First-principles data

| Compound | Space group | System | Functional | Result | lab value |
|---|---|---|---|---|---|
| Mg3Zn3S2Te4 | P1 | Mg-site Bi (Bi_Mg) (next to 2 S and 2 Te), on 1 of 9 sublattice sites | AM05 | total magnetic moment per cell 0.949 μB; largest atomic spin magnetic moment 0.280 μB | - |
| HfZr4C4 | I4/m | - | PET-MAD-S 1.6 (machine-learned potential) | bulk modulus K 167 GPa | - |
| Sc6RuTe2 | P31m | Sc-site Hf (Hf_Sc) (11-fold site), on 1 of 18 sublattice sites | r2SCAN+SOC | near-Fermi-level density of states (DOS, window half-width ≈ 0.4 eV) 0.842 states/eV per atom | - |
| AgCu2GaS4 | I-42m | - | DFT (PBEsol) | near-Fermi-level density of states (DOS, window half-width ≈ 0.4 eV) 0.581 states/eV per atom | - |
| YScAlInN4 | Cm | - | DFT (PBEsol) | longitudinal wave velocity of the polycrystalline aggregate 7.686 km/s; polycrystalline shear wave velocity 4.482 km/s; elastic Debye temperature θ_D 653.4 K | - |
| CoAu3Al6 | P3m1 | - | HSE06 hybrid DFT | near-Fermi-level density of states (DOS, window half-width ≈ 0.4 eV) 0.179 states/eV per atom | - |
| ordered Hf0.25Zr0.25Ti0.5Se2 | C2/m | ultrathin sheet, 1 layer thick | HSE06+D3(BJ) | calculated smallest direct gap 0.591 eV | - |
| ruthenium diselenide (RuSe2) | C2/m | Ru-site Nb (Nb_Ru), on 1 of 12 sublattice sites | HSE06+D3(BJ) | calculated largest energy gap near the Fermi level 0.405 eV; calculated electronic gap between occupied and empty levels 0.000 eV | undoped RuSe2 (Pa-3): band gap = 0.9 eV |